crystal  symmetry  case  method  surface energy [J/m²]
InAl2NP2(100)  Imm2  7.5 Å film  r2SCAN+D4  1.13
Sr3V2O8  C2  (100) surface, 4.4 Å film  PET-OMat-S (machine-learned potential)  0.72